{"formula": "β-Si3N4", "sg": "P63/m", "case": "N_Si center, net spin 1 μB at charge 0 and 0 μB at charge -1, in a metastable form at charge 0", "xc": "HSE06 hybrid DFT", "remark": "such values missed their lab check", "emission FWHM at 0 K for electron capture in charge state 0 [eV]": 0.67, "emission FWHM at 0 K for hole capture in charge state -1 [eV]": 0.59}
{"formula": "diamond cubic Si", "sg": "Fd-3m", "case": "Nb_Si center, net spin 1 μB at charge 0 and 2 μB at charge -1", "xc": "r2SCAN meta-GGA", "remark": "such values missed their lab check", "emission FWHM at 0 K for electron capture in charge state 0 [eV]": 0.07, "emission FWHM at 0 K for hole capture in charge state -1 [eV]": 0.06}
{"formula": "α-quartz SiO2", "case": "(P_Si + V_O) complex, net spin 1 μB at charge +2 and 0 μB at charge +1, in a metastable form at charge +1", "xc": "DD-r2SCAN", "remark": "such values missed their lab check", "emission FWHM at 0 K for electron capture in charge state +2 [eV]": 0.86, "emission FWHM at 0 K for hole capture in charge state +1 [eV]": 0.78}
{"formula": "wurtzite GaN", "case": "(Mn_Ga + V_Ga) complex, net spin 5 μB at charge 0 and 4 μB at charge -1", "xc": "HSE06 hybrid DFT", "remark": "the spin is unsure; such values missed their lab check", "emission FWHM at 0 K for hole capture in charge state -1 [eV]": 0.33}
{"formula": "InGaZnO4", "sg": "P2/m", "case": "V_Zn center, with its cations ordered, net spin 1 μB at charge -1 and 0 μB at charge -2", "xc": "HISS", "remark": "one charge is never the lowest (negative U); such values missed their lab check", "emission FWHM at 0 K for electron capture in charge state -1 [eV]": 0.54}
{"formula": "zinc-blende GaAs", "sg": "F-43m", "case": "vanadium replacing Ga, net spin 2 μB at charge 0 and 3 μB at charge -1", "xc": "HISS", "remark": "such values missed their lab check", "emission FWHM at 0 K for electron capture in charge state 0 [eV]": 0.13, "emission FWHM at 0 K for hole capture in charge state -1 [eV]": 0.13}
{"formula": "monoclinic ZrO2", "sg": "P21/c", "case": "Ru on Zr's site, net spin 0 μB at charge -2 and 1 μB at charge -3", "xc": "r2SCAN meta-GGA", "remark": "a lower electronic state was found; one charge is never the lowest (negative U); one vibration describes it poorly; one charge would lose its carrier to a band; the host also self-traps holes; such values missed their lab check", "emission FWHM at 0 K for hole capture in charge state -3 [eV]": 0.44}
{"formula": "4H-SiC", "case": "Mn_Si center, on the hexagonal site of Si, net spin 4 μB at charge -1 and 5 μB at charge -2", "xc": "HSE06 hybrid DFT", "remark": "such values missed their lab check", "emission FWHM at 0 K for electron capture in charge state -1 [eV]": 0.41, "emission FWHM at 0 K for hole capture in charge state -2 [eV]": 0.36}
{"formula": "m-HfO2", "case": "Co_i center, net spin 2 μB at charge +1 and 1 μB at charge 0, in a metastable form at charge 0", "xc": "HSE06 hybrid DFT", "remark": "the host also self-traps holes; such values missed their lab check", "emission FWHM at 0 K for hole capture in charge state 0 [eV]": 0.44}
{"formula": "α-Al2O3", "case": "P_Al center, net spin 1 μB at charge -3 and 0 μB at charge -4", "xc": "r2SCAN meta-GGA", "remark": "one charge is never the lowest (negative U); an unsure charge correction; such values missed their lab check", "emission FWHM at 0 K for hole capture in charge state -4 [eV]": 0.68}
{"formula": "β-Ga2O3", "sg": "C2/m", "case": "V_Ga center, on the Ga site with 4 O neighbours at a mean 1.84 Å, net spin 2 μB at charge -1 and 1 μB at charge -2, in a metastable form at charge -2", "xc": "DD-r2SCAN", "remark": "one charge is never the lowest (negative U); the host also self-traps holes; such values missed their lab check", "emission FWHM at 0 K for hole capture in charge state -2 [eV]": 0.58}
{"formula": "diamond-cubic Ge", "sg": "Fd-3m", "case": "S on Ge's site, net spin 0 μB at charge +2 and 1 μB at charge +1", "xc": "HSE06 hybrid DFT", "remark": "such values missed their lab check", "emission FWHM at 0 K for electron capture in charge state +2 [eV]": 0.05, "emission FWHM at 0 K for hole capture in charge state +1 [eV]": 0.05}
{"formula": "cubic In2O3", "case": "Cu_In center, on the In site with 6 O neighbours at a mean 2.18 Å, net spin 2 μB at charge 0 and 1 μB at charge -1, in a metastable form at charge -1", "xc": "DD-r2SCAN", "remark": "the host also self-traps holes; such values missed their lab check", "emission FWHM at 0 K for hole capture in charge state -1 [eV]": 0.46}
{"formula": "wurtzite AlN", "sg": "P63mc", "case": "vacancy of Al, net spin 2 μB at charge +1 and 3 μB at charge 0", "xc": "HISS", "remark": "may be a broken-symmetry spin state; such values missed their lab check", "emission FWHM at 0 K for electron capture in charge state +1 [eV]": 0.43, "emission FWHM at 0 K for hole capture in charge state 0 [eV]": 0.58}
{"formula": "zincite (ZnO)", "case": "(V_O + V_O) complex, net spin 1 μB at charge +1 and 0 μB at charge 0", "xc": "HSE06 hybrid DFT", "remark": "one charge is never the lowest (negative U); the pair isn't bound at some charges; such values missed their lab check", "emission FWHM at 0 K for hole capture in charge state 0 [eV]": 0.34}